- monoclinic ZrO2, substitutional iridium impurity at the zirconium site: DFT-HSE06 Ir–O nearest-neighbour bond length for charge +3 1.84 angstrom, displacement of Ir from the lattice site in charge state +3 0.05 angstrom, Ir–O nearest-neighbour bond length for charge +2 1.86 angstrom, displacement of Ir from the lattice site in charge state +2 0.30 angstrom, Ir–O nearest-neighbour bond length for charge +1 1.91 angstrom, displacement of Ir from the lattice site in charge state +1 0.25 angstrom
- ZrSiO4 (I41/amd), Ir on Zr's site: DFT-r2SCAN Ir–O nearest-neighbour bond length for charge -1 2.04 angstrom, displacement of Ir from the lattice site in charge state -1 0.46 angstrom, Ir–O nearest-neighbour bond length for charge -3 2.07 angstrom, displacement of Ir from the lattice site in charge state -3 0.70 angstrom